{"compound": "surface decomposition of SiH2F* to SiH2* + F* on the Si termination of Mo3Si(110)", "method": "rev-vdW-DF2", "remark": "not checked against measurements", "reaction energy (each species adsorbed separately) [eV]": 0.04}
{"compound": "breaking of the Si-N bond in a cluster model of SiCN, Si(OH)3-NHCH3, on reaction with OH⁻ in the aqueous phase", "system": "plus 3 explicit H2O, etchant conc. 1 M, proceeding associatively on a path other than the lowest found", "method": "LC-ωPBE-D3(BJ)/SMD//B3LYP-D4", "remark": "this method missed its lab check; ωB97M-V's Si-N barriers are far below those from measured etch rates", "Gibbs energy barrier at 25 °C (largest rise from the reactants or any minimum reached first) [kJ/mol]": 53.9}
{"compound": "bare TiN(100)", "system": "ordered monolayer of the carboxylic acid C7H6O2 (R-COOH → RCOO* + ½ H2, R = phenyl), 3.2 molecules per nm², 2 per cell", "method": "r2SCAN+rVV10 on rev-vdW-DF2 geometries", "remark": "not checked against measurements", "reaction energy per molecule (from the uncoated surface and the gas, negative if favourable) [eV]": -2.80, "work function of the uncoated surface [eV]": 2.79}
{"compound": "amorphous InGaZnO4 of low density (5.53 g/cm³)", "system": "Ga atom (bonded to 4 O; to 5 O without the defect; 3.14 Å from the defect) at an O vacancy holding one H (charge -1; as H on metal; the missing O was bonded to 1 In and 2 Zn; nearest metals Zn at 1.2 Å, In at 1.9 Å, Zn at 2.1 Å, Ga at 3.1 Å and Zn at 3.7 Å)", "method": "HSE06 on r2SCAN geometries", "remark": "such values missed their lab check; a learned potential made the glass; metals trap two of the electrons, and in HSE06 such forms are almost never as stable as charge +1; includes a lasting rearrangement of the glass", "quadrupole coupling C_Q of ⁷¹Ga [MHz]": -10.6}